When the reaction Si-O + H2S → Si-SH + H-O of one molecule with one Si-O bond in La₂Si₂O₇ (amorphous) (single site picked for low TS energy, d(Si–O) = 1.61 Å, attacked Si coordination 4 O, leaving O coordination 1 Si + 2 La, angles to the bond at that O = 99°, 109°) is calculated with r2SCAN+rVV10 (remark: barely checked against measurements; a learned potential made the glass; other bonds change too; probably about 0.2 eV too low, to judge by coupled cluster on molecules; the search is unsure in glasses with a metal; includes the molecule's move from another atom, where it may react more easily; the attacked bond doesn't fully break), the activation barrier (from the molecule's lowest state beside the bond) is 0.50 eV.
We ran r2SCAN meta-GGA on V in solid solution in WSi₂ (I4/mmm) (chemical-potential range limited by precipitation of the pure elements or by vacancies forming spontaneously, without other compounds as competing phases) (remark: not checked against measurements; may not be converged with the cell's size; this route is in doubt) and found that its equilibrium activation energy of diffusion as an interstitial, from its most stable site (W-rich) is 8.02 eV and its equilibrium activation energy of diffusion as an interstitial, from its most stable site (Si-rich) is 8.96 eV.
When the elementary step HCOOH* → HCO* + OH* on Mo(321) at an F precoverage of 10.8 nm⁻² (lateral cell area: 1.11 nm²) is calculated with rev-vdW-DF2 (remark: this method missed its lab check on clean surfaces' barriers; any barrier to entering the layer is left out), the energy of the transition state relative to the gas-phase reactant is -0.23 eV.
When an O atom (bonded to 3 In; 3.73 Å from the defect) at interstitial H (charge -1; as a hydroxyl; nearest metals In at 2.3 Å, Zn at 2.4 Å, In at 2.5 Å, In at 2.7 Å and In at 2.9 Å) in In-Ga-Zn oxide (amorphous, 10:1:1 metal atomic ratio) is calculated with r2SCAN meta-GGA (remark: such values missed their lab check; a learned potential made the glass; it may ionize in a larger cell; metals trap two of the electrons, and in HSE06 such forms are almost never as stable as charge +1; includes a lasting rearrangement of the glass), the quadrupole coupling C_Q of ¹⁷O is 5.23 MHz and the field-gradient asymmetry η is 0.65.
We ran RPBE//r2SCAN+rVV10 on the reaction O(surface) + Cl2(g) → 2 Cl(surface) + 1/2 O2(g) on hexagonal La₂O₃ (0001), bare before modification, with 5.8 O/nm² substituted by 2 Cl each (A = 1.20 nm² per surface cell) (remark: not checked against measurements; a rebuilt layer, which a real surface needn't reach) and found that its mean reaction energy (from zero up to this coverage) is -1.86 eV.
We ran r2SCAN on HSE06 geometries on the Y_Al–Ge_Al complex in alpha-Al₂O₃ (charge 0, spin 1/2, about C3 symmetry, nucleus: O with 4 Al at 1.83 to 1.99 Å, 4.19 Å from the atom with the most spin, mean of 3 alike) (remark: this charge is never the stable one; in a test radical the isotropic part was over 25% off the all-electron value) and found that its isotropic ¹⁷O hyperfine coupling a is -6.07 MHz and its axial ¹⁷O hyperfine coupling b (A∥ = a + 2b) is -0.81 MHz.
We ran transition-state theory on r2SCAN+rVV10 on a single Mg adatom on monolayer 1T-HfS2 (remark: this method missed its lab check on barriers; may depend on the cell and k-mesh) and found that its rate per path of hopping in the easiest direction (25 °C) is 1.9e+06 s⁻¹, its rate per path of hopping in the easiest direction (100 °C) is 4.5e+07 s⁻¹, its rate per path of hopping in the easiest direction (250 °C) is 1.7e+09 s⁻¹ and its rate per path of hopping in the easiest direction (400 °C) is 1.3e+10 s⁻¹.
When a surface Hf atom (bonded to 6 O, and to Cl of the adsorbate; 1.4 Å below the adsorbate-free surface's top heavy atom) beside intact adsorbed NbCl5 on a-HfO₂ with OH coverage of 6.7 nm⁻² (adsorbed at an areal density of 0.84/nm²) is calculated with PBEsol ΔSCF on r2SCAN+rVV10 geometries (remark: its lab check passed, but had no case like this; one small patch, and a learned potential made the glass; a bond of the surface opens; less sure for a transition metal in a compound), the core-level Hf 4f7/2 binding-energy shift (relative to the substrate's own line) is 0.66 eV.
We ran r2SCAN+rVV10 on the reaction 1/2 I2(g) → I(surface) on bare buckled-dimer Ge(100), p(2×2) cell, following iodine adsorption to 6.3 × 10¹⁴ cm⁻² (A = 1.28 nm² per surface cell) (remark: this method missed its lab check on metals) and found that its mean reaction energy (from zero up to this coverage) is -1.60 eV and its mean reaction energy (from 4.7 per nm² up to this coverage) is -1.47 eV.
When the etch step *Ga + *NH2 + HF(g) → *Ga-F + NH3(g) (HF turning NH2 into NH3; once the site has reacted with 1 HF) on (101̄0)-oriented GaN with one Ga–NH₂ bond per surface Ga and one N–H bond per surface N (0.99 nm² slab model) is calculated with r2SCAN+rVV10, the length of the new Ga-F bond in the product is 1.91 Å.
We ran PBEsol on HSE06 geometries on an O vacancy (charge +2; 1.8 Å into the amorphous ZrO2 from the interface; nearest its centre are O at 2.0 Å, O at 2.2 Å and O at 2.3 Å) in a stack of amorphous ZrO₂ film on amorphous Al₂O₃ (remark: atoms' shifts narrowly missed their lab check; one small model of the interface; includes a wider rearrangement of the stack) and found that its initial-state O 1s binding-energy shift caused by the defect (one atom 2.0 Å from the defect's centre) is 0.57 eV, its initial-state O 1s binding-energy shift caused by the defect (one atom 2.2 Å from the defect's centre) is 0.61 eV, its initial-state O 1s binding-energy shift caused by the defect (one atom 2.3 Å from the defect's centre, the lower in value of 2 sorts there) is 0.64 eV, its initial-state O 1s binding-energy shift caused by the defect (one atom 2.3 Å from the defect's centre, the higher in value of 2 sorts there) is 0.80 eV, its initial-state Zr 3d binding-energy shift caused by the defect (one atom 2.3 Å from the defect's centre) is 0.44 eV and its initial-state Zr 3d binding-energy shift caused by the defect (one atom 2.4 Å from the defect's centre) is 0.44 eV.
When the gas-phase dissociation TiPh(OMe)3 → Ti(OMe)3 + Ph is calculated with ωB97M-V//ωB97X-D3(BJ) (remark: not checked against measurements), the bond dissociation energy at 0 K is 2.77 eV.
We ran HISS on the V_O–S_O complex in β-Ga₂O₃ (on O bonded to 3 Ga at 1.91 Å on average and O bonded to 3 Ga at 1.91 Å on average, magnetization 0 μB per cell at charge +2 and 1 μB per cell at charge +1, not the lowest-energy form at charge +2) (remark: one charge is never the lowest (negative U); such values missed their lab check) and found that its relaxation energy (charge +2, from the geometry of charge +1) is 1.62 eV.
We ran r2SCAN meta-GGA on an O atom (bonded to 1 Ga and 3 Zn; 3.58 Å from the defect) at an O vacancy holding one H (charge -1; as H on metal; the missing O was bonded to 4 Zn; nearest metals Zn at 1.7 Å, Zn at 2.0 Å, Zn at 2.3 Å, Zn at 2.7 Å and Zn at 3.3 Å) in a-Ga-Zn-O (cation ratio Ga:Zn = 1:2) (remark: such values missed their lab check; a learned potential made the glass; it may ionize in a larger cell; metals trap two of the electrons, and in HSE06 such forms are almost never as stable as charge +1; includes a lasting rearrangement of the glass) and found that its quadrupole coupling C_Q of ¹⁷O is 1.93 MHz and its field-gradient asymmetry η is 0.19.
When Ni segregant at the N-terminated Ir(111)/TiN(111) coincidence interface (most stable interstitial site, one solute atom per 1.02 nm², matched at 16:13 surface cells, rotated by 13.9°, TiN strained by 0.8% and 0.8%) is calculated with r2SCAN meta-GGA (remark: not checked against measurements; an idealized interface, with no sites tried inside the TiN), the segregation energy from a substitutional site in bulk Ir (negative if bound) is -0.76 eV.
When Ge diffusion along the Σ11 (113)[1-10] symmetric tilt grain boundary in fcc Ir is calculated with RPBE (remark: the same calculation in r2SCAN missed its lab check), the migration barrier of the pair of substitutional Ge and a vacancy on Ir sites (along [1-10]) is 1.46 eV and the migration barrier of the pair of substitutional Ge and a vacancy on Ir sites (along [33-2]) is 2.24 eV.
We ran r2SCAN meta-GGA on La at the fcc Cu Σ5 (310)[001] symmetric tilt GB (one solute per 0.81 nm² of boundary area) (remark: only its sign was checked against measurements) and found that its Rice-Wang change in the work of separation per solute atom (negative if embrittling) (solute left where the cleavage finds it) is -0.91 eV and its change in the work of separation per area (solute left where the cleavage finds it) is -0.18 J/m².
We ran HSE06 on r2SCAN geometries on an O atom (bonded to 1 In, 1 Ga and 1 Zn; 3.24 Å from the defect) at an O vacancy holding one H (charge -1; as H on metal; the missing O was bonded to 3 In and 1 Zn; nearest metals In at 1.9 Å, Zn at 2.2 Å, In at 2.3 Å, In at 2.5 Å and Ga at 3.2 Å) in In-Ga-Zn oxide (amorphous, 4:1:1 metal atomic ratio) (remark: such values missed their lab check; a learned potential made the glass; it may ionize in a larger cell; metals trap two of the electrons, and in HSE06 such forms are almost never as stable as charge +1) and found that its quadrupole coupling C_Q of ¹⁷O is 5.27 MHz.
We ran r2SCAN on HSE06 geometries on Taᵢ in 4H-SiC (P6₃mc) (4H polytype, charge +2, spin 1/2, about Cs symmetry, nucleus: Si with 3 C at 1.76 to 1.92 Å and 1 Ta at 2.26 Å, 2.26 Å from the atom with the most spin) (remark: the isotropic part lacks core polarization) and found that its isotropic ²⁹Si hyperfine coupling a is 13.5 MHz and its axial ²⁹Si hyperfine coupling b (A∥ = a + 2b) is 3.56 MHz.
When the reaction (O)2Ta(NMe2)3* + H2O → (O)2Ta(NMe2)2(OH)* + HNMe2 (co-reactant's ligand exchange; following O-H* + Ta(NMe2)5 → O-Ta(NMe2)4* + HNMe2 and then O-H* + O-Ta(NMe2)4* → (O)2Ta(NMe2)3* + HNMe2; the grafted Ta is bonded to two O of the surface) on amorphous SiO₂ with 4.1 × 10¹⁴ OH groups/cm² (lateral cell size 1.45 nm²) is calculated with r2SCAN+rVV10 (remark: one patch of a glass that a learned potential made), the computed gap of the thin slab with its surface states (before the step) is 3.88 eV, the computed gap of the thin slab with its surface states (at the transition state) is 3.64 eV and the computed gap of the thin slab with its surface states (after the step, with any gaseous product gone) is 3.85 eV.
We ran HSE06 hybrid DFT on the Te_Si–Se_Si complex in c-Si (total magnetic moment 1 μB for q = +1 and 0 μB for q = 0) (remark: depends on the cell's size) and found that its mass-weighted displacement ΔQ between the charge states (+1/0) is 0.68 amu^½ Å and its largest displacement of an atom between the charge states (+1/0) is 0.05 Å.
We ran rev-vdW-DF2 on the reaction Rh(cod)(Cp)* → Rh(Cp)* + cod* on Rh(100) (cod: 1,5-cyclooctadiene) (remark: this method missed its lab check; a much lower path may exist; DFT didn't follow the whole path) and found that its activation barrier from the adsorbed reactant is 2.18 eV and its energy of the transition state relative to the gas-phase reactant is 0.20 eV.
We ran LC-ωPBE-D3(BJ)/SMD//B3LYP-D4 on the aqueous cleavage of the Si-O bond of Si(CH3)F2-OSiH3 (a cluster model of a low-k organosilicate) by H3PO4 (3 further explicit waters, etchant at 1 mol/L, associative path) (remark: this method missed its lab check) and found that its Gibbs energy barrier at 25 °C (largest rise from the reactants or any minimum reached first) is 64.8 kJ/mol and its log10 of the Eyring rate per bond in s⁻¹ (25 °C, 1 mol/L of etchant) is 1.4.
We ran HSE06 hybrid DFT on complex of Hf_Mo and a nearby H adatom in unsupported monolayer 2H-MoSe₂ (remark: the same atoms are lower as another defect; such sites, shapes and spins missed their lab check) and found that its distance from the Hf atom to its nearest neighbour, H (charge +1) is 2.08 Å, its Bader charge of the Hf atom (charge +1) is 1.86 e, its distance from the H atom to its nearest neighbour, Se (charge +1) is 1.56 Å, its Bader charge of the H atom (charge +1) is -0.09 e, its net spin moment (charge 0) is 1 μB and its distance from the Hf atom to its nearest neighbour, H (charge 0) is 2.06 Å.
We ran r2SCAN on r2SCAN+rVV10 geometries on a C atom (bonded to O and 2 C; one of 2 alike) of intact adsorbed acetylacetone (enol) on clean anatase TiO₂(101) (adsorbed at an areal density of 0.86/nm²) and found that its Bader charge of C (ground state) is 0.81 e.
We ran rev-vdW-DF2 on the reaction Ti(CH3CH(CH3)O)4* → Ti(CH3CH(CH3)O)3(CH3C(CH3)O)* + H* on Si-terminated C54-TiSi2(111) precovered with 8.8 Si per nm² (lateral cell area: 1.82 nm²) (remark: this method missed its lab check on clean surfaces' barriers; the barrier may be too high, as the path starts above the reactants' lowest state; the search may have missed a lower arrangement of the layer) and found that its activation barrier from the adsorbed reactant is 1.75 eV and its energy of the transition state relative to the gas-phase reactant is -0.01 eV.
We ran PBE0-D3(BJ) on r2SCAN+rVV10 geometries on the reaction W-O + NH3 → W-NH2 + H-O of one molecule with one W-O bond in WO₃ (amorphous) (site selected as typical, W–O distance 1.93 Å, first shell of 6 O for the attacked W and 2 W for the leaving O, W–O–W = 109°) (remark: the same calculation in r2SCAN+rVV10 missed its lab check on reaction energies; a learned potential made the glass; its cells are open ones, with large voids; the search is unsure in glasses with a metal; the attacked bond doesn't fully break) and found that its reaction energy (from the free gas and the empty glass, negative if favourable) is 0.11 eV.
We ran r2SCAN meta-GGA on a Ga atom (bonded to 4 O; 2.31 Å from the defect) at interstitial H (charge -1; as a hydroxyl; nearest metals Ga at 2.3 Å, Ga at 2.5 Å, Ga at 2.6 Å, Ga at 2.7 Å and Ga at 2.7 Å) in a-In-Ga-O (cation ratio In:Ga = 1:5) (remark: not checked against measurements; a learned potential made the glass; metals trap two of the electrons, and in HSE06 such forms are almost never as stable as charge +1; includes a lasting rearrangement of the glass; without the cell's charged background, about 0.2 eV higher per unit of positive charge; with the core hole its sign may differ) and found that its initial-state Ga 1s binding-energy shift (relative to its element's mean in the defect-free film) is -0.45 eV and its initial-state Ga 1s binding-energy shift (relative to the same atom without the defect) is -0.43 eV.
We ran r2SCAN-D4/SMD//B3LYP-D4 with no outer waters on the aqueous conversion of [WO2(H3SiO4)2(OH)]⁻ (distorted trigonal bipyramidal, singlet, ligand bound by 2 O, protonated at O ×6) to [WO2(H2SiO4)(H3SiO4)(H2O)]⁻ (octahedral, singlet, ligand bound by 3 O, protonated at O ×5) (balanced by liquid water; ligand, in any protonation state: silicate) (remark: not checked against measurements) and found that its standard Gibbs energy change at 25 °C is 13.3 kJ/mol.
We ran HSE06 hybrid DFT on HfO₂:Y,P (6.25 and 6.25 cat%, respectively) in the monoclinic P21/c phase (zero external stress, random alloy modelled by one Hf₂₈Y₂P₂O₆₄ SQS) and found that its mean static permittivity (at fixed strain) is 17.1, its lowest principal static permittivity (at fixed strain) is 14.4, its middle principal static permittivity (at fixed strain) is 16.3 and its highest principal static permittivity (at fixed strain) is 20.5.
We ran PBE0-D3(BJ) on r2SCAN+rVV10 geometries on the reaction Sn-O + NH3 → Sn-NH2 + H-O of one molecule with one Sn-O bond in ZnSnO₃ (amorphous) (single representative site, r(Sn–O) = 2.03 Å, 6 O on the attacked Sn, 1 Zn + 2 Sn on the leaving O, angles to the bond 106°/128°) (remark: a learned potential made the glass) and found that its computed gap of the cell at Γ (before the molecule comes) is 3.16 eV, its computed gap of the cell at Γ (with the molecule beside it, before it reacts) is 3.07 eV and its computed gap of the cell at Γ (in the product) is 3.00 eV.
We ran HSE06 hybrid DFT on the N_C–Be_C complex in C (Fd3̄m) (lowest-energy configuration for each charge state) (remark: a charge isn't stable at this strain) and found that its change in formation energy at -2% biaxial strain in the (001) plane in the most favourable orientation (charge +1, Fermi level at the valence band top) is 450 meV and its change in formation energy at +2% biaxial strain in the (001) plane in the most favourable orientation (charge +1, Fermi level at the valence band top) is -155 meV.